single F adatom on clean GaAs(110) | transition-state theory on HSE06//r2SCAN+rVV10 with r2SCAN+rVV10's prefactor (remark: the same calculation in r2SCAN+rVV10 missed its lab check on barriers) | rate per path of hopping in the second easiest direction (25 °C): 2.8e-14 s⁻¹ | rate per path of hopping in the second easiest direction (100 °C): 5.8e-09 s⁻¹ | rate per path of hopping in the second easiest direction (250 °C): 0.0068 s⁻¹ | rate per path of hopping in the second easiest direction (400 °C): 16 s⁻¹